[transition-state theory on optB88-vdW//r2SCAN+rVV10 (no better than guessing on published processes)] bare Mo(110) vs. a-SiO₂ (4.1 OH/nm²), initial uptake of bis(tert-butylimido)bis(dimethylamido)molybdenum after the inhibitor acetylacetone (enol) (100 Pa; a layer with a one-molecule gap in each cell wherever it stays), precursor supplied at 10 Pa (remark: r2SCAN+rVV10 missed its lab check on sticking probabilities; first steps on ideal surfaces, not a film's selectivity; one patch of a glass that a learned potential made; the slab has a lower form; this approach missed its lab check on selectivity; uptake on Mo(110) may be too low; uptake on SiO2 may be too high): log10 of the uptake rate on Mo(110) over that on SiO2 (150 °C) = -19.4, log10 of the uptake rate on Mo(110) over that on SiO2 (250 °C) = -18.2